Relaxed structures from a DFT study of the etch step *Zn + *OH + HBr(g) → *Zn-Br + H2O(g) (HBr turning OH into H2O; once the site has reacted with 1 HBr) on bare wurtzite ZnO(10-10)

They can include metastable forms, forms that only their symmetry keeps from distorting, and reference structures, such as a clean host or a free molecule. Many lattices were held, and may come from another functional. Learned potentials proposed many of the starting structures, and made any amorphous part.

A slab (2 Br, 63 O and 64 Zn atoms), relaxed in r2SCAN+rVV10 with the first 64 atoms held:
129
Lattice="12.9027 0 0 0 10.3924 0 0 0 25" pbc="T T F"
O 1.611 1.972 6
O 4.837 1.972 6
O 8.062 1.972 6
O 11.288 1.972 6
O 1.611 7.168 6
O 4.837 7.168 6
O 8.062 7.168 6
O 11.288 7.168 6
Zn 1.607 0.163 6.344
Zn 4.833 0.163 6.344
Zn 8.059 0.163 6.344
Zn 11.284 0.163 6.344
Zn 1.607 5.359 6.344
Zn 4.833 5.359 6.344
Zn 8.059 5.359 6.344
Zn 11.284 5.359 6.344
Zn 3.224 2.578 6.815
Zn 6.45 2.578 6.815
Zn 9.676 2.578 6.815
Zn 12.901 2.578 6.815
Zn 3.224 7.774 6.815
Zn 6.45 7.774 6.815
Zn 9.676 7.774 6.815
Zn 12.901 7.774 6.815
O 3.22 4.541 6.964
O 6.446 4.541 6.964
O 9.672 4.541 6.964
O 12.897 4.541 6.964
O 3.22 9.737 6.964
O 6.446 9.737 6.964
O 9.672 9.737 6.964
O 12.897 9.737 6.964
O 0.003 1.941 8.765
O 3.228 1.941 8.765
O 6.454 1.941 8.765
O 9.68 1.941 8.765
O 0.003 7.137 8.765
O 3.228 7.137 8.765
O 6.454 7.137 8.765
O 9.68 7.137 8.765
Zn -0.001 5.179 8.878
Zn 3.225 5.179 8.878
Zn 6.45 5.179 8.878
Zn 9.676 5.179 8.878
Zn -0.001 10.376 8.878
Zn 3.225 10.376 8.878
Zn 6.45 10.376 8.878
Zn 9.676 10.376 8.878
Zn 1.616 2.556 9.675
Zn 4.841 2.556 9.675
Zn 8.067 2.556 9.675
Zn 11.293 2.556 9.675
Zn 1.616 7.752 9.675
Zn 4.841 7.752 9.675
Zn 8.067 7.752 9.675
Zn 11.293 7.752 9.675
O 1.612 4.53 9.758
O 4.838 4.53 9.758
O 8.064 4.53 9.758
O 11.289 4.53 9.758
O 1.612 9.726 9.758
O 4.838 9.726 9.758
O 8.064 9.726 9.758
O 11.289 9.726 9.758
O 1.63 1.948 11.554
O 8.09 1.947 11.589
O 11.289 1.939 11.551
O 4.807 1.974 11.605
Zn 4.851 5.138 11.641
Zn 8.083 5.139 11.647
Zn 11.272 5.137 11.639
Zn 1.638 5.169 11.621
O 1.637 7.136 11.558
O 4.842 7.118 11.563
O 8.07 7.12 11.557
O 11.287 7.113 11.558
Zn 1.604 10.372 11.634
Zn 4.857 10.389 11.631
Zn 8.077 10.363 11.645
Zn 11.277 10.362 11.638
Zn 0.004 7.758 12.424
Zn 3.243 7.813 12.43
Zn 6.462 7.776 12.439
Zn 9.679 7.772 12.45
Zn 0.006 2.587 12.45
Zn 6.463 2.58 12.465
O 0.03 4.564 12.54
O 6.453 9.739 12.55
O 12.9 9.709 12.513
O 3.236 9.768 12.537
Zn 9.722 2.546 12.55
Zn 3.175 2.56 12.562
O 3.22 4.542 12.592
O 6.459 4.542 12.559
O 9.682 4.513 12.563
O 9.677 9.732 12.569
O 12.896 1.946 14.258
O 0.037 7.098 14.338
O 9.67 7.07 14.345
O 6.442 1.947 14.386
Zn 12.779 5.134 14.406
Zn 3.372 5.237 14.422
O 6.459 7.127 14.355
O 3.223 7.184 14.354
Zn 12.824 10.378 14.426
O 9.751 1.94 14.467
O 3.134 1.974 14.506
Zn 9.68 5.089 14.524
Zn 6.504 5.155 14.508
Zn 3.264 10.374 14.466
Zn 6.47 10.371 14.499
Zn 9.691 10.367 14.538
Zn 4.812 2.733 15.031
Zn 8.094 2.704 15.026
Zn 8.089 7.936 14.976
Zn 11.29 7.867 14.962
Zn 1.593 8.021 14.973
Zn 4.867 7.967 14.984
O 11.285 4.498 15.323
O 4.884 4.56 15.323
O 8.065 9.744 15.328
O 11.292 9.671 15.297
O 4.848 9.778 15.328
O 1.596 9.85 15.263
Zn 11.394 2.608 15.393
O 8.069 4.523 15.364
Zn 1.468 2.115 15.52
Br 1.664 4.691 16.108
Br 12.769 1.801 17.351

A slab (2 Br, 63 O and 64 Zn atoms), relaxed in r2SCAN+rVV10 with the first 64 atoms held:
129
Lattice="12.9027 0 0 0 10.3924 0 0 0 25" pbc="T T F"
O 1.611 1.972 6
O 4.837 1.972 6
O 8.062 1.972 6
O 11.288 1.972 6
O 1.611 7.168 6
O 4.837 7.168 6
O 8.062 7.168 6
O 11.288 7.168 6
Zn 1.607 0.163 6.344
Zn 4.833 0.163 6.344
Zn 8.059 0.163 6.344
Zn 11.284 0.163 6.344
Zn 1.607 5.359 6.344
Zn 4.833 5.359 6.344
Zn 8.059 5.359 6.344
Zn 11.284 5.359 6.344
Zn 3.224 2.578 6.815
Zn 6.45 2.578 6.815
Zn 9.675 2.578 6.815
Zn 12.901 2.578 6.815
Zn 3.224 7.774 6.815
Zn 6.45 7.774 6.815
Zn 9.675 7.774 6.815
Zn 12.901 7.774 6.815
O 3.22 4.541 6.964
O 6.446 4.541 6.964
O 9.671 4.541 6.964
O 12.897 4.541 6.964
O 3.22 9.737 6.964
O 6.446 9.737 6.964
O 9.671 9.737 6.964
O 12.897 9.737 6.964
O 0.003 1.941 8.765
O 3.228 1.941 8.765
O 6.454 1.941 8.765
O 9.68 1.941 8.765
O 0.003 7.137 8.765
O 3.228 7.137 8.765
O 6.454 7.137 8.765
O 9.68 7.137 8.765
Zn -0.001 5.179 8.878
Zn 3.225 5.179 8.878
Zn 6.45 5.179 8.878
Zn 9.676 5.179 8.878
Zn -0.001 10.376 8.878
Zn 3.225 10.376 8.878
Zn 6.45 10.376 8.878
Zn 9.676 10.376 8.878
Zn 1.616 2.556 9.675
Zn 4.841 2.556 9.675
Zn 8.067 2.556 9.675
Zn 11.293 2.556 9.675
Zn 1.616 7.752 9.675
Zn 4.841 7.752 9.675
Zn 8.067 7.752 9.675
Zn 11.293 7.752 9.675
O 1.612 4.53 9.758
O 4.838 4.53 9.758
O 8.064 4.53 9.758
O 11.289 4.53 9.758
O 1.612 9.726 9.758
O 4.838 9.726 9.758
O 8.064 9.726 9.758
O 11.289 9.726 9.758
O 1.6 7.116 11.54
O 8.072 1.928 11.562
O 1.607 1.955 11.569
O 4.847 1.954 11.562
O 11.308 1.956 11.566
Zn 4.854 5.146 11.644
Zn 1.63 5.16 11.629
Zn 8.058 5.172 11.643
Zn 11.295 5.158 11.643
O 4.852 7.112 11.551
O 8.034 7.149 11.591
O 11.309 7.133 11.596
Zn 1.6 10.369 11.623
Zn 4.876 10.369 11.623
Zn 11.271 10.369 11.624
Zn 8.064 10.337 11.651
Zn 3.227 7.763 12.427
O 3.231 9.725 12.449
Zn 0.016 2.601 12.485
Zn 3.223 2.578 12.467
Zn 6.465 2.576 12.465
Zn 9.68 2.568 12.457
O 9.681 4.536 12.548
Zn 0.042 7.74 12.515
Zn 6.402 7.764 12.548
Zn 9.669 7.785 12.451
O 12.891 9.7 12.491
O 3.217 4.543 12.589
O 6.458 4.542 12.58
O 0.028 4.579 12.617
O 6.457 9.73 12.561
O 9.687 9.747 12.572
O 3.317 1.859 14.305
O 12.811 1.875 14.326
O 3.14 7.186 14.277
Zn 3.387 10.243 14.341
O 6.463 1.921 14.368
O 9.699 1.944 14.379
Zn 3.331 5.277 14.437
O 9.645 7.137 14.368
Zn 12.756 10.261 14.375
Zn 6.469 5.188 14.537
Zn 9.641 5.171 14.486
Zn 12.866 5.264 14.477
O 0.128 7.221 14.498
O 6.353 7.15 14.473
Zn 6.459 10.332 14.523
Zn 9.683 10.362 14.535
Zn 8.067 2.734 14.998
Zn 4.845 2.75 14.986
Zn 11.302 2.811 14.991
Zn 8.009 7.941 15.014
Zn 11.282 7.862 15.025
Zn 1.623 1.791 15.191
O 1.615 10.083 15.207
O 4.839 4.562 15.324
O 11.286 4.631 15.313
O 4.875 9.693 15.315
O 8.08 9.756 15.349
O 8.068 4.547 15.351
Zn 4.706 7.813 15.396
Zn 1.723 8.103 15.378
O 11.267 9.682 15.37
Br 1.62 4.188 16.07
Br 3.092 7.526 17.337
